Simulation summary

| crystal | symmetry | system | theory | result |
|---|---|---|---|---|
| Sc3Ag4Al4 | Immm | (001) surface | r²SCAN | surface energy γ 1.4 J/m2 |
| Bi₂In₂Se₅ | P3m1 | - | r2SCAN+rVV10 | density 6.56 g cm⁻³; decomposition energy (negative if stable) 13 meV/atom; E_coh 3.19 eV per atom |
| Fe₅Ni₆Ge | P4/mmm | - | r²SCAN | bulk modulus B 188 GPa |
| LaZrSbO₆ | P312 | - | HSE06 | computed band gap Eg 5.1 eV |
| Sc2IrO6 | P42/mnm | - | r²SCAN | bulk modulus B 195 GPa |
| BaCeI₆ | P3̄1c | - | r2SCAN+rVV10 | ΔEf -1.5 eV per atom |
| Cd₂ZnSe₃(101) surface | Cc | - | r2SCAN+rVV10 | surface energy γ 0.5 J/m2 |
| Hg2SnSiAs4 | I-4 | - | r2SCAN+rVV10 | computed band gap Eg 0.0 eV |
| Sc₅Ru | C2/m | ISPIN = 1 | r2SCAN+rVV10 | density 4.11 g cm⁻³; E_coh 4.83 eV per atom; DOS at the Fermi level 1.064 per eV per atom |
| Al₃BC | P6₃cm | - | r²SCAN | magnetic moment per atom 0.0 μB per atom |
| BaGe3SiO9 | P-6c2 | - | r²SCAN | bulk modulus B 126 GPa |
| FeSi | Pm-3m | dilute Al solute | r²SCAN | solution energy of Al -1.07 eV; solution energy of Al referenced to its chemical potential at saturation -0.28 eV; volume change per Al solute atom 1.0 Å3 |